{"formula": "Nb_2/ML-WSe2 (ML = monolayer)", "case": "adsorbed without reacting with the surface", "xc": "r2SCAN+rVV10", "remark": "this method missed its lab check", "energy of the heaped or upright form less the flat-lying form [eV]": 0.43}
{"formula": "Mn_6/ML-MoS2 (ML = monolayer)", "case": "adsorbed without reacting with the surface", "xc": "rev-vdW-DF2", "remark": "the same calculation in r2SCAN+rVV10 missed its lab check", "energy of the heaped or upright form less the flat-lying form [eV]": -1.10}